First-principles data

* manganese iridium boride (Mn3Ir9B4) in R3m: r²SCAN, by a search for non-collinear orders M_tot (noncollinear) 0.00 μB per formula unit
* FeGaO3 in P63/mmc: r²SCAN+U, by a search for non-collinear orders M_tot (noncollinear) 0.00 μB per formula unit
* strontium copper oxide (SrCuO2) in P6/mmm: r²SCAN+U, by a search for non-collinear orders M_tot (noncollinear) 0.00 μB per formula unit
* monoclinic wolframite-type cupric tungstate: r²SCAN+U, by a search for non-collinear orders M_tot (noncollinear) 0.00 μB per formula unit
* sodium copper manganese selenide (NaCuMnSe2) in P3m1: r²SCAN, by a search for non-collinear orders M_tot (noncollinear) 0.00 μB per formula unit
* iron aluminum nitride (Fe3AlN4) in P-43m: r²SCAN, by a search for non-collinear orders M_tot (noncollinear) 0.00 μB per formula unit
* FeMoO4 in I41md: r²SCAN+U, by a search for non-collinear orders M_tot (noncollinear) 0.00 μB per formula unit
* Fe4SI6 in C2: r²SCAN+U+rVV10, by a search for non-collinear orders M_tot (noncollinear) 0.00 μB per formula unit
* copper iron oxide (CuFeO3) in P6_3/mmc: r²SCAN+U, by a search for non-collinear orders M_tot (noncollinear) 0.33 μB per formula unit
* Na3Li2Fe3Zr4O15 in P-62m: r²SCAN, by a search for non-collinear orders M_tot (noncollinear) 0.00 μB per formula unit
* RbCuMnSe2 in I-4m2: r²SCAN, by a search for non-collinear orders M_tot (noncollinear) 0.00 μB per formula unit
* α-manganese(IV) oxide: r²SCAN+U, by a search for non-collinear orders M_tot (noncollinear) 0.00 μB per formula unit
* Fe3Mg8Cu9Sb4O27 in P1: r²SCAN+U, by a search for non-collinear orders M_tot (noncollinear) 2.22 μB per formula unit
* MnC6S in Amm2: r²SCAN+rVV10, by a search for non-collinear orders M_tot (noncollinear) 0.00 μB per formula unit
* Rh2Ga2MnCu3O9 in P-6m2: r²SCAN+U, by a search for non-collinear orders M_tot (noncollinear) 0.00 μB per formula unit
* lanthanum iron oxide (La2Fe3O7) in P2_1: r²SCAN, by a search for non-collinear orders M_tot (noncollinear) 0.00 μB per formula unit
* AlFe3Mg7Ag7O3F27 in P3: r²SCAN, by a search for non-collinear orders M_tot (noncollinear) 0.00 μB per formula unit
* manganese zirconium nitride (MnZrN2) in P3m1: r²SCAN, by a search for non-collinear orders M_tot (noncollinear) 0.00 μB per formula unit
* Os2Sc2Hg3BaO12 in Pn-3: r²SCAN+rVV10, by a search for non-collinear orders M_tot (noncollinear) 0.00 μB per formula unit
* Ca2Ru3O8 in C2/m: r²SCAN, by a search for non-collinear orders M_tot (noncollinear) 0.00 μB per formula unit
* AlFeMn4Li2O8 in Cc: r²SCAN+U, by a search for non-collinear orders M_tot (noncollinear) 0.00 μB per formula unit
* iron molybdenum oxide (FeMoO3) in Pnma: r²SCAN+U, by a search for non-collinear orders M_tot (noncollinear) 0.00 μB per formula unit
* dimanganese arsenide in P4/nmm: r²SCAN, by a search for non-collinear orders M_tot (noncollinear) 0.00 μB per formula unit
* copper manganese rhodium oxide (Cu3MnRh4O9) in P-6m2: r²SCAN+U, by a search for non-collinear orders M_tot (noncollinear) 0.00 μB per formula unit
* Tc8Mn3Cd2Cu3O24 in Pm-3: r²SCAN+U, by a search for non-collinear orders M_tot (noncollinear) 8.50 μB per formula unit
* BaFe4O12As2 in R3m: r²SCAN+U, by a search for non-collinear orders M_tot (noncollinear) 0.00 μB per formula unit
* copper osmium tantalum oxide (Cu2OsTaO6) in R-3: r²SCAN+U, by a search for non-collinear orders M_tot (noncollinear) 0.00 μB per formula unit
* manganese hafnium nitride (MnHfN2) in Pna2_1: r²SCAN, by a search for non-collinear orders M_tot (noncollinear) 0.00 μB per formula unit
* iron tungsten oxide (Fe2W2O9) in Cmc2_1: r²SCAN+U, by a search for non-collinear orders M_tot (noncollinear) 0.00 μB per formula unit
* iron gallium nitride (FeGa3N4) in P3m1: r²SCAN, by a search for non-collinear orders M_tot (noncollinear) 0.00 μB per formula unit
* nickel molybdenum oxide (Ni2MoO6) in P1: r²SCAN+U, by a search for non-collinear orders M_tot (noncollinear) 2.00 μB per formula unit
* rhenium iron aluminum boride (Re4FeAlB2) in P-6m2: r²SCAN, by a search for non-collinear orders M_tot (noncollinear) 0.00 μB per formula unit